Be in P6₃/mmc, no. 194, fully relaxed (0001)[11̄00] shear deformation by r2SCAN => length of the most stretched Be–Be bond at 14% shear strain 2.462 Å, length of the most stretched Be–Be bond at 14.9% shear strain 2.491 Å, length of the most stretched Be–Be bond at 15.8% shear strain 2.527 Å, length of the most stretched Be–Be bond at 17.5% shear strain 2.616 Å